First-principles data

r2SCAN meta-GGA gives Ba2AgSn [P21/m] a volume of 39 Å3/atom.
r2SCAN meta-GGA predicts that BaAg2SiSeS3 [P1] has a volume of 24 Å3/atom.
r2SCAN meta-GGA predicts that Ba2GaSn3 [Pmm2] has a volume of 34 Å3/atom.
r2SCAN+U gives Ac2U2O7 [Fd-3m] a volume of 17 Å3/atom.